Sr2TiPtO6 (P4/mbm) by r²SCAN → mean atomic volume 12.2 Å3/atom